DFT results

short-circuited W(110)/Hf₀.₅Zr₀.₅O₂(001)/W(110) capacitor with a polar Pca2_1 film, 8 cation planes thick, ordered alloy, bcc W strained to fit the film, abrupt single-domain model, polarization counted from cubic fluorite, with 1/2 F added for each outermost cation at its top interface, at the top electrode
functional: PBEsol on r2SCAN+rVV10 geometries
remark: the same calculation in r2SCAN+rVV10 missed its lab check; includes any change in the interface's bonding
n-type SBH difference between polarization states (away from minus toward the electrode): -0.47 eV